Computed values

compound & space group & system & theory & remark & result & measured \\
\hline
In4Sb3As & P-43m & - & rev-vdW-DF2 & - & calculated highest occupied to lowest unoccupied eigenvalue gap 0.000 eV & - \\
Al₆As₅Sb & P3m1, no. 156 & Ge-on-As substitution (site 2 of 5), Ge doping level: 20% & r²SCAN0 & - & calculated highest occupied to lowest unoccupied eigenvalue gap 0.000 eV & - \\
SiGe7 & P3m1 & neutral Si-on-Ge antisite (site 3 of 7), 72-atom cell & DFT-LDA & - & calculated highest occupied to lowest unoccupied eigenvalue gap 0.053 eV & - \\
TaNbP2 & Imm2 & - & r²SCAN & - & calculated highest occupied to lowest unoccupied eigenvalue gap 0.016 eV & - \\
WMoS₄ & P6̄m2, no. 187 & neutral Mo self-interstitial, 24-atom supercell at -3% (0001) epitaxial strain & PBE0 & - & calculated highest occupied to lowest unoccupied eigenvalue gap 0.000 eV & - \\
3C-SiC & F-43m & Ga substituting for Si, 1 in 16 & PBE0 & - & calculated highest occupied to lowest unoccupied eigenvalue gap 0.000 eV; largest atomic spin magnetic moment 0.073 μB & - \\
InGaAs2 & P3m1 & Pb substituting for Ga, 1 in 9 & GGA-PBEsol & - & calculated highest occupied to lowest unoccupied eigenvalue gap 0.000 eV & - \\
W₂Mo₂S₇Te & P3m1, no. 156 & Cl-on-S substitution (site 5 of 7), site fraction 1/21 & optB88-vdW & - & calculated highest occupied to lowest unoccupied eigenvalue gap 0.000 eV & - \\
wurtzite InN & P6₃mc, no. 186 & - & DFT-LDA & - & calculated highest occupied to lowest unoccupied eigenvalue gap 0.000 eV; calculated largest Eg near the Fermi energy 0.207 eV & band gap = 0.7 eV (300 K, direct) \\
PdSeS & Pca2₁, no. 29 & neutral Pd vacancy, 24-atom simulation cell & r²SCAN+rVV10 & - & calculated highest occupied to lowest unoccupied eigenvalue gap 0.000 eV & - \\
ScAl₃N₄ & Pm, no. 6 & Si-on-N substitution (site 2 of 4), Si doping level: 25% & GGA-PBE & - & calculated highest occupied to lowest unoccupied eigenvalue gap 0.000 eV & - \\
Sc3InN4 & Pmmm & Cd substituting for In, 1 in 4 & GGA-PBE & - & calculated highest occupied to lowest unoccupied eigenvalue gap 0.000 eV & - \\
SnSiO₄ & I4̄, no. 82 & F-on-O substitution, F doping level: 12.5% & HSE06@PBE & - & calculated highest occupied to lowest unoccupied eigenvalue gap 1.442 eV; net spin magnetisation per cell 1 μB; largest atomic spin magnetic moment 0.271 μB & - \\
Pb2SeTe & P4mm & neutral Se vacancy, 32-atom cell & HSE03 & - & calculated highest occupied to lowest unoccupied eigenvalue gap 0.000 eV & - \\
zinc-blende SiGe & F4̄3m, no. 216 & N-on-Ge substitution, site fraction 1/16 & revPBE & - & calculated highest occupied to lowest unoccupied eigenvalue gap 0.000 eV & - \\
Al₅P₃Sb₂ & R3m, no. 160 & neutral Sb vacancy (site 1 of 2), 40-atom simulation cell & GGA-PBE & doubtful: the moment doesn't fit the electron count, so bands are partly filled on this k-mesh & calculated highest occupied to lowest unoccupied eigenvalue gap 0.000 eV & - \\
SnGe₇ & Cm, no. 8 & Si-on-Ge substitution (site 7 of 7), site fraction 1/28 & HSE & - & calculated highest occupied to lowest unoccupied eigenvalue gap 0.108 eV & - \\
Pb₅S₄Se & Immm, no. 71 & P-on-S substitution (site 2 of 2), P doping level: 25% & GGA-PBE & - & calculated highest occupied to lowest unoccupied eigenvalue gap 0.000 eV & - \\
Hf₂TiVO₈ & Pm, no. 6 & - & HSE & - & calculated highest occupied to lowest unoccupied eigenvalue gap 2.769 eV; largest atomic spin magnetic moment 0.733 μB & - \\
InSb & P3m1, no. 156 & - & PBE+D3(BJ) & - & calculated highest occupied to lowest unoccupied eigenvalue gap 0.000 eV & - \\
cubic RuSe₂ & - & Bi-on-Ru substitution, site fraction 1/8 & DFT-LDA & - & calculated highest occupied to lowest unoccupied eigenvalue gap 0.000 eV & - \\
AgAlS2 & P3m1 & P substituting for S (6-fold site), 25% P & DFT-LDA & - & calculated highest occupied to lowest unoccupied eigenvalue gap 0.000 eV & - \\
TiSiO₄ & P2, no. 3 & Sb-on-Ti substitution (site 2 of 2), site fraction 1/6 & r²SCAN0 & - & calculated highest occupied to lowest unoccupied eigenvalue gap 3.009 eV; net spin magnetisation per cell 1 μB; largest atomic spin magnetic moment 0.172 μB & - \\
MgSiN₂ & R3m, no. 160 & C-on-N substitution (4-fold site), C doping level: 12.5% & HSEsol & - & calculated highest occupied to lowest unoccupied eigenvalue gap 0.000 eV; net spin magnetisation per cell 0.998 μB; largest atomic spin magnetic moment 0.395 μB & - \\